DFT results

At the r²SCAN+rVV10 shifted to the HSE06 gap level, Sr$_2$PmPaS$_6$ in P2$_1$/c shows a static refractive index n(0) of 2.36, an electronic dielectric constant of 5.57, a 589 nm refractive index of 2.51, a birefringence Δn at long wavelengths of 0.029, a Δn at 589 nm of 0.034 and a ν$_d$ of 11.
According to r²SCAN shifted to the HSE06 gap with spin–orbit coupling, NaPbYCl$_6$ in P-31c has a static refractive index n(0) of 1.85, an electronic dielectric constant of 3.41, a 589 nm refractive index of 1.90, a birefringence Δn at long wavelengths of 0.017, a Δn at 589 nm of 0.017 and a ν$_d$ of 23.
According to r²SCAN shifted to the HSE06 gap, CaYb(CN$_2$)Br$_2$ in Cm has a static refractive index n(0) of 1.92, an electronic dielectric constant of 3.70, a 589 nm refractive index of 1.99, a birefringence Δn at long wavelengths of 0.235, a Δn at 589 nm of 0.257 and a ν$_d$ of 13.
According to r²SCAN shifted to the HSE06 gap, LaSF in Pnma has a static refractive index n(0) of 2.09, an electronic dielectric constant of 4.35, a 589 nm refractive index of 2.16, a birefringence Δn at long wavelengths of 0.122, a Δn at 589 nm of 0.139 and a ν$_d$ of 19. Measurements on LaSF (tetragonal, PbFCl type, P4/nmm) find a refractive index of 2.06 (least principal value, immersion).
At the r²SCAN shifted to the HSE06 gap level, NaPd$_2$S$_3$ in P-3m1 shows a static refractive index n(0) of 3.21, an electronic dielectric constant of 10.3, a 589 nm refractive index of 3.12, a birefringence Δn at long wavelengths of 0.815, a Δn at 589 nm of 0.219 and a direct absorption onset at α = 1 μm⁻¹ of 1.55 eV.
At the r²SCAN+U shifted to the HSE06 gap level, CrTcF6 in C2/m shows a static refractive index n(0) of 1.97, an electronic dielectric constant of 3.87, a 589 nm refractive index of 2.47, a birefringence Δn at long wavelengths of 0.225, a Δn at 589 nm of 0.768 and a direct absorption onset at α = 1 μm⁻¹ of 1.76 eV.
At the r²SCAN shifted to the HSE06 gap level, NiInPaS$_3$ in Cmcm shows a static refractive index n(0) of 3.24, an electronic dielectric constant of 10.5, a 589 nm refractive index of 3.83, a birefringence Δn at long wavelengths of 0.630, a Δn at 589 nm of 1.212 and a direct absorption onset at α = 1 μm⁻¹ of 1.40 eV.
At the r²SCAN+U shifted to the HSE06 gap level, CaMnO(BO3) in Pnma shows a static refractive index n(0) of 1.88, an electronic dielectric constant of 3.52, a 589 nm refractive index of 1.92, a birefringence Δn at long wavelengths of 0.140, a Δn at 589 nm of 0.160 and a ν$_d$ of 27.
According to r²SCAN shifted to the HSE06 gap, Cs2SiB4O9 in C2 has a static refractive index n(0) of 1.58, an electronic dielectric constant of 2.48, a 589 nm refractive index of 1.59, a birefringence Δn at long wavelengths of 0.022, a Δn at 589 nm of 0.022 and a ν$_d$ of 79.
At the r²SCAN shifted to the HSE06 gap level, FrRa2Nb3O10 in P4/mmm shows a static refractive index n(0) of 2.09, an electronic dielectric constant of 4.38, a 589 nm refractive index of 2.15, a birefringence Δn at long wavelengths of 0.011, a Δn at 589 nm of 0.003 and a ν$_d$ of 24.
At the r²SCAN+rVV10 shifted to the HSE06 gap level, Ra$_3$SrS$_4$ in Cmmm shows a static refractive index n(0) of 2.08, an electronic dielectric constant of 4.34, a 589 nm refractive index of 2.17, a birefringence Δn at long wavelengths of 0.003, a Δn at 589 nm of 0.004 and a ν$_d$ of 16.
At the r²SCAN shifted to the HSE06 gap level, FrEuO$_2$ in P6$_3$/mmc shows a static refractive index n(0) of 1.95, an electronic dielectric constant of 3.82, a 589 nm refractive index of 2.00, a birefringence Δn at long wavelengths of 0.107, a Δn at 589 nm of 0.128 and a ν$_d$ of 23.
At the r²SCAN+U shifted to the HSE06 gap level, AlTiW$_2$O$_8$ in P-1 shows a static refractive index n(0) of 2.52, an electronic dielectric constant of 6.34, a 589 nm refractive index of 2.40, a birefringence Δn at long wavelengths of 0.141, a Δn at 589 nm of 0.289 and a direct absorption onset at α = 1 μm⁻¹ of 1.39 eV.
According to r²SCAN+U shifted to the HSE06 gap, Mn$_2$(CO$_3$)$_3$ in P1 has a static refractive index n(0) of 1.80, an electronic dielectric constant of 3.25, a 589 nm refractive index of 1.94, a birefringence Δn at long wavelengths of 0.197, a Δn at 589 nm of 0.364 and a direct absorption onset at α = 1 μm⁻¹ of 2.42 eV.
At the r²SCAN shifted to the HSE06 gap level, Ca$_2$HfSnO$_6$ in P2$_1$/c shows a static refractive index n(0) of 1.92, an electronic dielectric constant of 3.70, a 589 nm refractive index of 1.95, a birefringence Δn at long wavelengths of 0.014, a Δn at 589 nm of 0.015 and a ν$_d$ of 46.
At the r²SCAN+rVV10 shifted to the HSE06 gap level, LiTl2AgTe4 in I-4 shows a static refractive index n(0) of 3.33, an electronic dielectric constant of 11.1, a 589 nm refractive index of 3.00, a birefringence Δn at long wavelengths of 0.048, a Δn at 589 nm of 0.035 and a direct absorption onset at α = 1 μm⁻¹ of 0.82 eV.